{"formula": "TaWRu4Pt2", "sg": "I4/mmm", "xc": "SevenNet-l3i5 (machine-learned potential)", "remark": "without LO-TO splitting", "highest Γ-point phonon frequency [1/cm]": 210}